Computed values

polar o-ZrO2 with 18.8% of the cations replaced by Fe and 4.69% of the O sites left vacant as compensation (zero stress, single Zr26Fe6O61 SQS, single domain, axis 1 ∥ long axis, axis 3 ∥ P (fluorite reference)) was studied in DFT-PBEsol (remark: not checked against measurements; the gap is narrow, which makes responses unsure), where its piezoelectric coefficient e33 equals -2.25 C/m2, its piezoelectric coefficient e31 equals -2.47 C/m2, its piezoelectric coefficient e32 equals -2.08 C/m2, its piezoelectric coefficient e15 equals -0.33 C/m2 and its piezoelectric coefficient e24 equals 0.51 C/m2.
Within DFT-PBEsol, Pca2₁ Hf0.5Zr0.5O2 ((011) thin film under -1% epitaxial strain, equal biaxial, one Hf16Zr16O64 SQS supercell, single-domain, Cartesian 1 along the longest lattice vector of the polar cell, 3 along +P with fluorite as the zero of polarization) (remark: not checked against measurements) is found to have a piezoelectric coefficient e33 of -1.44 C/m2, a piezoelectric coefficient e31 of -1.20 C/m2, a piezoelectric coefficient e32 of -1.47 C/m2, a piezoelectric coefficient e15 of -0.14 C/m2 and a piezoelectric coefficient e24 of 0.80 C/m2.
Within DFT-PBEsol, polar o-ZrO2 with 12.5% of the cations replaced by Nd and 3.12% of the O sites left vacant as compensation (zero stress, single Zr28Nd4O62 SQS, single domain, axis 1 ∥ long axis, axis 3 ∥ P (fluorite reference)) (remark: not checked against measurements; the polar phase is strongly distorted) is found to have a piezoelectric coefficient e33 of 0.20 C/m2, a piezoelectric coefficient e31 of 0.35 C/m2, a piezoelectric coefficient e32 of -0.47 C/m2, a piezoelectric coefficient e15 of 0.26 C/m2 and a piezoelectric coefficient e24 of 0.96 C/m2.
Within DFT (LDA), wurtzite AlN doped with 16.7% Lu on the cation sites ((0001)-oriented film at +3% biaxial strain, single Al40Lu8N48 special quasirandom structure, monodomain) (remark: not checked against measurements) is found to have a piezoelectric coefficient e33 of 2.84 C/m2, a piezoelectric coefficient e31 of -0.66 C/m2, a piezoelectric coefficient e15 of -0.15 C/m2 and an e31,f of -2.30 C/m2.
wurtzite GaN co-doped with Li (4.17% of cation sites) and Hf (8.33% of cation sites) (stress-free, Ga42Hf4Li2N48 SQS supercell, one configuration, monodomain) was studied in DFT (LDA) (remark: not checked against measurements), where its piezoelectric coefficient e33 equals 1.05 C/m2, its piezoelectric coefficient e31 equals -0.48 C/m2, its piezoelectric coefficient e15 equals -0.31 C/m2 and its e31,f equals -0.82 C/m2.
w-AlN with 2.08% P on the anion sublattice (Al48PN47 supercell, cell relaxed to zero stress, no domain walls) was studied in DFT-PBEsol (remark: not checked against measurements), where its piezoelectric coefficient e33 equals 1.58 C/m2, its piezoelectric coefficient e31 equals -0.62 C/m2, its piezoelectric coefficient e15 equals -0.34 C/m2 and its e31,f equals -1.10 C/m2.
wurtzite Al0.75Sc0.25N with 8.33% Ti on the cation sublattice and 8.33% C on the anion sublattice (stress-free, Al32Sc12Ti4C4N44 SQS supercell, one configuration, monodomain) was studied in DFT-r2SCAN (remark: not checked against measurements), where its piezoelectric coefficient e33 equals 2.51 C/m2, its piezoelectric coefficient e31 equals -0.68 C/m2, its piezoelectric coefficient e15 equals -0.19 C/m2 and its e31,f equals -2.14 C/m2.
Within r2SCAN+rVV10, wurtzite AlN with Nd on 8.33% of the cation sites (stress-free, one quasi-random Al44Nd4N48 cell, single domain) (remark: not checked against measurements) is found to have a piezoelectric coefficient e33 of 1.52 C/m2, a piezoelectric coefficient e31 of -0.60 C/m2, a piezoelectric coefficient e15 of -0.38 C/m2 and an e31,f of -1.10 C/m2.
wurtzite Al0.83Sc0.17N with charge-compensating vacancies on 2.08% of cation sites and 2.08% of N sites (stress-free, Al39Sc8N47 SQS supercell, one configuration, monodomain) was studied in r2SCAN+rVV10, where its piezoelectric coefficient e33 equals 2.07 C/m2, its piezoelectric coefficient e31 equals -0.62 C/m2, its piezoelectric coefficient e15 equals -0.27 C/m2 and its e31,f equals -1.57 C/m2.
wurtzite Al0.75Sc0.25N doped with 8.33% B on the cation sites ((0001)-oriented film at -2% biaxial strain, single Al32Sc12B4N48 special quasirandom structure, monodomain) was studied in r2SCAN+rVV10 (remark: not checked against measurements), where its piezoelectric coefficient e33 equals 1.71 C/m2, its piezoelectric coefficient e31 equals -0.65 C/m2, its piezoelectric coefficient e15 equals -0.44 C/m2 and its e31,f equals -1.39 C/m2.
wurtzite Al0.75Sc0.25N doped with 16.7% Ga on the cation sites ((0001)-oriented film at -2% biaxial strain, single Al28Sc12Ga8N48 special quasirandom structure, monodomain) was studied in DFT-r2SCAN (remark: not checked against measurements), where its piezoelectric coefficient e33 equals 1.40 C/m2, its piezoelectric coefficient e31 equals -0.72 C/m2, its piezoelectric coefficient e15 equals -0.41 C/m2 and its e31,f equals -1.30 C/m2.
Within DFT-PBEsol, wurtzite AlN doped with 16.7% Sc on the cation sites, with the dopants aligned in continuous columns along the c axis (Al40Sc8N48 supercell, cell relaxed to zero stress, no domain walls) is found to have a piezoelectric coefficient e33 of 2.09 C/m2, a piezoelectric coefficient e31 of -0.72 C/m2, a piezoelectric coefficient e15 of -0.31 C/m2 and an e31,f of -1.64 C/m2.
Within DFT (LDA), Lu- and Ta-codoped o-Hf0.5Zr0.5O2 (Pca2₁), Lu at 3.12% and Ta at 3.12% of the cation sublattice (zero stress, single Hf15Zr15LuTaO64 SQS, single domain, axis 1 ∥ long axis, axis 3 ∥ P (fluorite reference)) (remark: not checked against measurements) is found to have a piezoelectric coefficient e33 of -1.60 C/m2, a piezoelectric coefficient e31 of -1.30 C/m2, a piezoelectric coefficient e32 of -1.51 C/m2, a piezoelectric coefficient e15 of -0.18 C/m2 and a piezoelectric coefficient e24 of 0.74 C/m2.
wurtzite AlN doped with 33.3% Gd on the cation sites ((0001)-oriented film at -2% biaxial strain, single Al32Gd16N48 special quasirandom structure, monodomain) was studied in r2SCAN+rVV10 (remark: not checked against measurements), where its piezoelectric coefficient e33 equals 1.31 C/m2, its piezoelectric coefficient e31 equals -0.86 C/m2, its piezoelectric coefficient e15 equals -0.68 C/m2 and its e31,f equals -1.48 C/m2.
wurtzite AlN co-doped with Ca (4.17% of cation sites) and Sn (4.17% of cation sites) (stress-free, Al44Ca2Sn2N48 SQS supercell, one configuration, monodomain) was studied in DFT-HSE06 (remark: not checked against measurements), where its piezoelectric coefficient e33 equals 1.56 C/m2, its piezoelectric coefficient e31 equals -0.61 C/m2, its piezoelectric coefficient e15 equals -0.35 C/m2 and its e31,f equals -1.11 C/m2.
polar o-ZrO2 with 6.25% of the cations replaced by La and 1.56% of the O sites left vacant as compensation ((001) thin film under 0% epitaxial strain, equal biaxial, one Zr30La2O63 SQS supercell, single-domain, Cartesian 1 along the longest lattice vector of the polar cell, 3 along +P with fluorite as the zero of polarization) was studied in r2SCAN+rVV10 (remark: not checked against measurements), where its piezoelectric coefficient e33 equals -1.67 C/m2, its piezoelectric coefficient e31 equals -1.64 C/m2, its piezoelectric coefficient e32 equals -1.91 C/m2, its piezoelectric coefficient e15 equals -0.30 C/m2 and its piezoelectric coefficient e24 equals 0.68 C/m2.
wurtzite AlN with Sb on 8.33% of the cation sites (stress-free, one quasi-random Al44Sb4N48 cell, single domain) was studied in DFT-PBEsol (remark: not checked against measurements), where its piezoelectric coefficient e33 equals 0.90 C/m2, its piezoelectric coefficient e31 equals -0.49 C/m2, its piezoelectric coefficient e15 equals -0.12 C/m2 and its e31,f equals -0.77 C/m2.
wurtzite-type ZnO containing Ti at 4.17% of cation sites and charge-balancing cation vacancies at 4.17% of cation sites (stress-free, Zn44Ti2O48 SQS supercell, one configuration, monodomain) was studied in r2SCAN+rVV10 (remark: not checked against measurements), where its piezoelectric coefficient e33 equals 1.41 C/m2, its piezoelectric coefficient e31 equals -0.64 C/m2, its piezoelectric coefficient e15 equals -0.47 C/m2 and its e31,f equals -1.40 C/m2.
wurtzite AlN with Mg on 8.33% of the cation sites and Si on 8.33% of the cation sites ((0001) film at +2% biaxial strain, one quasi-random Al40Mg4Si4N48 cell, single domain) was studied in r2SCAN+rVV10 (remark: not checked against measurements), where its piezoelectric coefficient e33 equals 1.91 C/m2, its piezoelectric coefficient e31 equals -0.48 C/m2, its piezoelectric coefficient e15 equals -0.18 C/m2 and its e31,f equals -1.13 C/m2.
wurtzite AlN with Ca on 12.5% of the cation sites and compensating vacancies on 4.17% of the N sites (stress-free, one quasi-random Al42Ca6N46 cell, single domain) was studied in DFT-HSE06 (remark: not checked against measurements), where its piezoelectric coefficient e33 equals 1.68 C/m2, its piezoelectric coefficient e31 equals -0.62 C/m2, its piezoelectric coefficient e15 equals -0.42 C/m2 and its e31,f equals -1.24 C/m2.
Within DFT-r2SCAN, wurtzite ZnO doped with 16.7% Mg on the cation sites ((0001)-oriented film at +1% biaxial strain, single Zn40Mg8O48 special quasirandom structure, monodomain) (remark: not checked against measurements) is found to have a piezoelectric coefficient e33 of 1.48 C/m2, a piezoelectric coefficient e31 of -0.57 C/m2, a piezoelectric coefficient e15 of -0.44 C/m2 and an e31,f of -1.40 C/m2.
polar o-HfO2 with 6.25% of the cations replaced by Sc and 1.56% of the O sites left vacant as compensation ((111) thin film under -2% epitaxial strain, equal biaxial, one Hf30Sc2O63 SQS supercell, single-domain, Cartesian 1 along the longest lattice vector of the polar cell, 3 along +P with fluorite as the zero of polarization) was studied in DFT-PBEsol (remark: not checked against measurements), where its piezoelectric coefficient e33 equals -1.45 C/m2, its piezoelectric coefficient e31 equals -0.94 C/m2, its piezoelectric coefficient e32 equals -1.36 C/m2, its piezoelectric coefficient e15 equals -0.10 C/m2 and its piezoelectric coefficient e24 equals 0.70 C/m2.
Hf0.5Zr0.5O2:Ce (Pca2₁, Ce on 6.25% of cation sites) ((001) thin film under 0% epitaxial strain, equal biaxial, one Hf15Zr15Ce2O64 SQS supercell, single-domain, Cartesian 1 along the longest lattice vector of the polar cell, 3 along +P with fluorite as the zero of polarization) was studied in DFT-r2SCAN (remark: not checked against measurements), where its piezoelectric coefficient e33 equals -1.43 C/m2, its piezoelectric coefficient e31 equals -1.84 C/m2, its piezoelectric coefficient e32 equals -1.66 C/m2, its piezoelectric coefficient e15 equals -0.26 C/m2 and its piezoelectric coefficient e24 equals 0.67 C/m2.
Within DFT-r2SCAN, wurtzite GaN with 8.33% Mg on the cation sublattice and 8.33% O on the anion sublattice (stress-free, Ga44Mg4N44O4 SQS supercell, one configuration, monodomain) (remark: not checked against measurements) is found to have a piezoelectric coefficient e33 of 0.82 C/m2, a piezoelectric coefficient e31 of -0.44 C/m2, a piezoelectric coefficient e15 of -0.30 C/m2 and an e31,f of -0.65 C/m2.